Crystal, Symmetry, Functional, Remark, Alloy formation enthalpy from the P42/nmc parent compounds HfO2 and TiO2 [meV per atom]
ordered Hf0.75Ti0.25O2, No. 121, optB88-vdW, doubtful: the cell and its end members may not have kept one structure, -27.79
HfTi3O8, I-42m, DFT (PBEsol), doubtful: the cell and its end members may not have kept one structure, -9.873
ordered Hf0.5Ti0.5O2, No. 88, r2SCAN meta-GGA, doubtful: the cell and its end members may not have kept one structure, -65.42